DFT results

Rb3U4O12 (rubidium uranium oxide) (Im-3m, no. 229) / DFT-r2SCAN / formation energy: -3.18 eV per atom
NbS2 (niobium sulfide) (P-6m2, no. 187) / rev-vdW-DF2 / formation energy: -1.14 eV per atom; vs measured: NbS2 (phase not stated): formation enthalpy -356 kJ/mol (298.15 K)
Mg4Rh3Zn intermetallic (I4/mmm, no. 139), slab: large / DFT-r2SCAN / adsorption energy of Cl by r2SCAN: -1.92 eV / adsorption energy of Cl less that of OH by r2SCAN: -0.45 eV
Ti8O9 (titanium oxide) (C2/m, no. 12) / DFT-r2SCAN / bulk modulus: 201 GPa
CdIn2GeAs4 (I-42m), (110) surface / DFT-r2SCAN / surface energy: 0.58 J/m²
ScInTe3 (scandium indium telluride) (R3m, no. 160) / DFT-HSE06 / calculated least direct gap: 1.37 eV / calculated band gap with spin-orbit coupling: 0.65 eV
Pt11ZnGe24 (platinum zinc germanide) (P2/m, no. 10) / DFT-r2SCAN / bulk modulus: 118 GPa
Hg3B2O6 (R-3c, no. 167) / r²SCAN+rVV10 / formation energy: -1.45 eV per atom